Calculated properties

At the LDA level, a neutral N interstitial in Ti4SnN2O (space group P-6m2) (32-atom cell, from the pure elements) (remark: doubtful: it includes the strain energy of another functional's geometry) shows a formation energy of 0.3 eV.

At the MS-B86bl level, a neutral rhodium vacancy defect (v_Rh) in tetragonal Rh₂Ir₃ (space group No. 139) (supercell size: 25 atoms, chemical potential limit: Rh-rich) (remark: doubtful: it includes the strain energy of another functional's geometry) shows a formation energy of 2.3 eV.

At the HSE06 level, a neutral nickel vacancy defect (v_Ni) (6-fold site) in monoclinic Ga₂Ni₃La₂ (space group No. 11) (28-atom supercell, elemental reference states) (remark: doubtful: it includes the strain energy of another functional's geometry) shows a formation energy of 1.0 eV.

At the optB86b-vdW level, a neutral oxygen vacancy defect (v_O) (4-fold site) in rhombohedral Ti₂MgCaO₆ (space group No. 146) (40-atom supercell, elemental reference states) (remark: doubtful: it includes the strain energy of another functional's geometry) shows a formation energy of 6.0 eV.

According to LDA, a neutral silicon vacancy defect (v_Si) (site 1 of 3) in monoclinic SnSi₅Ge₆ (space group No. 3) (24-atom supercell, elemental reference states) (remark: doubtful: it includes the strain energy of another functional's geometry) has a formation energy of 2.4 eV.

At the GAM level, a neutral copper antisite on the gallium site (Cu_Ga) in cubic GaCuPdIr (space group No. 216) (32-atom supercell, elemental reference states) shows a formation energy of 2.3 eV.

According to r2SCAN+rVV10, a neutral oxygen vacancy defect (v_O) in monoclinic Cs₂TeO₂F₄ (space group No. 12) (36-atom supercell, elemental reference states) (remark: doubtful: it includes the strain energy of another functional's geometry) has a formation energy of 1.0 eV.

According to LDA, a neutral tantalum antisite on the molybdenum site (Ta_Mo) in trigonal MoWTa₂N₄ (space group No. 156) (32-atom supercell, elemental reference states) (remark: doubtful: it includes the strain energy of another functional's geometry) has a formation energy of -1.4 eV.